Computed values

Hg<sub>4</sub>Zn<sub>3</sub>Se<sub>2</sub>Te<sub>5</sub> (R3m), +2.4% biaxial strain parallel to (11-20) by PBEsol => volume 30.8 Å³ per atom
InSb3STeSe4 (Cm) by evGW@r2SCAN => theoretical band gap 0.74 eV